First-principles data

Crystal, Space group, System, Method, Remark, Result
La₃IrPd₂Sn₃(10-10) surface, "P-62m, no. 189", thickness t = 13.1 Å, r2SCAN, -, mean distance to the nearest neighbour 2.878 Å; distance between the film's outermost nuclei 11.71 Å; shortest distance between two atoms 2.770 Å
ordered SbSe₀.₅S₁.₅, "Cm, no. 8", -, DSH, -, calculated band gap 1.67 eV
Ti6CoS2, P-62m, -, vdW-DF-cx, -, density of states within about 0.2 eV of the Fermi level 0.648 states/eV per atom
BeGeN₂(100) surface, "Pna2₁, no. 33", thickness t = 10.3 Å, HSE06, -, ionization potential 6.17 eV
Ba2GeAs2, P21/c, -, PBEsol+D3(BJ), -, calculated band gap 0.51 eV
Ta₂Mo₂CN(10-10) surface, "P-3m1, no. 164", thickness t = 13.4 Å, r2SCAN, -, mean distance to the nearest neighbour 2.105 Å; distance between the film's outermost nuclei 12.03 Å; shortest distance between two atoms 1.960 Å
Zn5S4Se, I-4m2, "(100) surface, 3.8 Å film", HSE06, -, electron affinity 2.81 eV
BaIrNiSi2, I-4m2, "(100) surface, 8.0 Å film", OFR2, -, density of states within about 0.2 eV of the Fermi level 0.519 states/eV per atom
ZrSn₂S₂Se₄, "C2/m, no. 12", -, mTASK, -, mean electron effective mass 0.84 electron masses
Ni₃GeSi(11-20) surface, "P-6m2, no. 187", thickness t = 9.5 Å, PBEsol, -, density of states within about 0.2 eV of the Fermi level 0.591 states/eV per atom
InGa4P5, R3m, "Zn substituting for Ga (site 2 of 4), 8.33% Zn", r2SCAN, -, calculated widest gap near the Fermi level 1.601 eV; calculated gap between filled and empty levels 0.000 eV
Y₂Ni₆B(111) surface, "Fm-3m, no. 225", thickness t = 8.9 Å, r2SCAN, -, mean distance to the nearest neighbour 2.155 Å; distance between the film's outermost nuclei 7.291 Å; shortest distance between two atoms 1.974 Å
CaPtGe(10-10) surface, "P-62m, no. 189", thickness t = 6.1 Å, r2SCAN, -, surface energy 1.00 J/m²
WAlN₂, "P3m1, no. 156", "point defect W_Al× (site 1 of 2), 32-atom supercell, elemental reference states", PET-OMat-S (machine-learned potential), -, formation energy 2.72 eV
Mn₂AlO₆, -, "thin film exposing the (10-10) face, slab thickness of about 8 Å, indexed in the ordered cell, Mn atoms nearest the surface replaced with Zn", r2SCAN, -, density of states within about 0.2 eV of the Fermi level 0.295 states/eV per atom; spin polarisation near the Fermi level 93.50 %; largest spin moment on one atom 2.384 μB
Rb4KF5, I4/mmm, -, HSE06, -, volume 22.3 Å³ per atom
CoNiCu₂, "R3m, no. 160", "point defect V_Ni×, 36-atom supercell, elemental reference states", MACE-MPA-0 (machine-learned potential), -, formation energy 1.62 eV
BaO3, Aea2, "(010) surface, 14.3 Å film", PBEsol, -, surface energy 0.38 J/m²
Ag₂HgGeSe₃Te, "Cm, no. 8", -, MS0, doubtful: it includes the strain energy of another functional's geometry, formation energy -0.17 eV per atom
Ba₃Ga₂, -, "thin film exposing the (110) face, thickness ≈ 12 Å, Eu substituted for the outermost Ba", r2SCAN, -, density of states within about 0.2 eV of the Fermi level 0.734 states/eV per atom; spin polarisation near the Fermi level 20.82 %; largest spin moment on one atom 7.080 μB
Ba5As2, C2/c, -, PBEsol, -, calculated band gap 0.00 eV
Ta₂AgAl₃(10-10) surface, "P6₃/mmc, no. 194", thickness t = 9.0 Å, r2SCAN, -, work function 4.30 eV
ordered Sn₀.₈Ge₀.₂Te(11-20) surface, "R-3m, no. 166", thickness t = 6.6 Å, mBEEF, "doubtful: the cells may differ in a second way, such as a distortion that only some of them made, so their differences needn't come from the stated change", ionization potential 4.69 eV
Fe₂ZrO₅, "Cmcm, no. 63", "point defect V_O× (next to 3 Fe and 1 Zr), 48-atom supercell, elemental reference states", HSE06, doubtful: it includes the strain energy of another functional's geometry, formation energy 3.81 eV